- orthorhombic Pb$_{2}$SnTiO$_{6}$ (Pmm2), +6.75% shear strain between [100] and [001]: GGA-PBE energy relative to the unstrained cell 5.470 meV/atom, shear stress 1.900 GPa
- hexagonal Ni$_{3}$Sb (P6$_{3}$/mmc), +0.5% biaxial strain in the (0001) plane: PET-OMAD-S (machine-learned potential) energy relative to the unstrained cell 0.527 meV/atom, mean in-plane stress, positive in tension 1.338 GPa
- YAlO3 (Pnma), -2% uniaxial strain along [001]: PET-OMat-S (machine-learned potential) energy relative to the unstrained cell 3.577 meV/atom, uniaxial stress, positive in tension -5.447 GPa
- monoclinic ordered CdSe$_{0.5}$Te$_{0.5}$ (Cm), -1% biaxial strain in the (001) plane: PET-OMAD-S (machine-learned potential) energy relative to the unstrained cell 1.483 meV/atom, mean in-plane stress, positive in tension -0.780 GPa
- Rb2NiF6 (Fm-3m), +2% biaxial strain in the (001) plane: GGA-PBEsol energy relative to the unstrained cell 0.704 meV/atom, mean in-plane stress, positive in tension 0.650 GPa
- tetragonal Ba$_{2}$FeNbO$_{6}$ (barium iron niobate) (P4/mmm), +3.6% uniaxial strain along [001]: PET-OMat-S (machine-learned potential) (remark: not the ground state) energy relative to the unstrained cell 7.698 meV/atom, uniaxial stress, positive in tension 4.657 GPa
- tetragonal ordered Cd$_{0.5}$Zn$_{0.5}$S (P$\bar{4}$m2), +2.25% biaxial strain in the (001) plane, other dimensions held: GGA-PBEsol energy relative to the unstrained cell 8.838 meV/atom, mean in-plane stress, positive in tension 3.011 GPa
- monoclinic Mg$_{2}$GaAl$_{3}$O$_{8}$ (C2/m), -2.4% biaxial strain in the (100) plane: GGA-PBE energy relative to the unstrained cell 11.63 meV/atom, mean in-plane stress, positive in tension -7.991 GPa
- trigonal HgTe (mercury telluride) (P3$_{2}$21), +0.5% biaxial strain in the (0001) plane: r²SCAN energy relative to the unstrained cell 0.114 meV/atom, mean in-plane stress, positive in tension 0.109 GPa
- trigonal NiZnSn$_{2}$ (P$\bar{3}$m1), -3% biaxial strain in the (0001) plane, other dimensions held: r²SCAN (remark: doubtful) energy relative to the unstrained cell 24.45 meV/atom
- tetragonal LaSbTe (P4/nmm), +0.8% biaxial strain in the (110) plane: GGA-PBE energy relative to the unstrained cell 1.582 meV/atom, mean in-plane stress, positive in tension 0.985 GPa
- tetragonal Cu$_{2}$ZnGeSe$_{4}$ (copper zinc germanium selenide) (I$\bar{4}$), -1.5% biaxial strain in the (100) plane: LDA energy relative to the unstrained cell 2.665 meV/atom, mean in-plane stress, positive in tension -1.385 GPa
- orthorhombic Ta$_{4}$NiAl$_{11}$ (C222), +2% biaxial strain in the (001) plane, other dimensions held: SevenNet-0 (machine-learned potential) energy relative to the unstrained cell 11.46 meV/atom, mean in-plane stress, positive in tension 5.567 GPa
- Pb4SnSe4Te (R3m), -1.5% biaxial strain in the (0001) plane: LDA energy relative to the unstrained cell 3.100 meV/atom, mean in-plane stress, positive in tension -1.181 GPa
- hexagonal BaTiSi$_{3}$O$_{9}$ (P$\bar{6}$c2), +0.5% biaxial strain in the (10-10) plane: r²SCAN energy relative to the unstrained cell 0.381 meV/atom, mean in-plane stress, positive in tension 1.182 GPa
- monoclinic Sc$_{2}$AlGaSiO$_{8}$ (Cm), +2% biaxial strain in the (010) plane: PET-MAD-S 1.6 (machine-learned potential) energy relative to the unstrained cell 9.044 meV/atom, mean in-plane stress, positive in tension 6.734 GPa
- trigonal MoC (molybdenum monocarbide) (P3m1), +1.5% biaxial strain in the (0001) plane: PET-OMat-S (machine-learned potential) energy relative to the unstrained cell 8.708 meV/atom, mean in-plane stress, positive in tension 7.445 GPa
- hexagonal ordered W$_{0.25}$Mo$_{0.75}$S$_{2}$ (P$\bar{6}$m2), -0.75% uniaxial strain along [11-20]: PET-OMat-S+D3(BJ) (machine-learned potential) energy relative to the unstrained cell 0.716 meV/atom, uniaxial stress, positive in tension -1.676 GPa
- trigonal BaSb$_{2}$O$_{6}$ (barium antimonate) (P$\bar{3}$1m), +1.2% biaxial strain in the (0001) plane: PW91 energy relative to the unstrained cell 3.377 meV/atom, mean in-plane stress, positive in tension 2.668 GPa
- Ti2CN (P4/mmm), +1.6% uniaxial strain along [100]: PET-MAD-S 1.6 (machine-learned potential) energy relative to the unstrained cell 3.116 meV/atom, uniaxial stress, positive in tension 6.265 GPa
- Co2HfSi2 (I4/mmm), -1.5% biaxial strain in the (001) plane: MACE-MPA-0 (machine-learned potential) energy relative to the unstrained cell 4.999 meV/atom, mean in-plane stress, positive in tension -4.059 GPa
- rhombohedral SnGeSeTe (R3m), +1% uniaxial strain along [0001]: LDA energy relative to the unstrained cell 0.325 meV/atom, uniaxial stress, positive in tension 0.401 GPa
- monoclinic ordered Ga$_{0.5}$Al$_{1.5}$O$_{3}$ (Cm), -1.5% biaxial strain in the (001) plane: PET-MAD-S 1.6 (machine-learned potential) energy relative to the unstrained cell 5.582 meV/atom, mean in-plane stress, positive in tension -6.231 GPa
- rhombohedral C$_{3}$Si$_{2}$ (R3m), -2% biaxial strain in the (11-20) plane: MACE-MPA-0 (machine-learned potential) energy relative to the unstrained cell 12.02 meV/atom, mean in-plane stress, positive in tension -10.11 GPa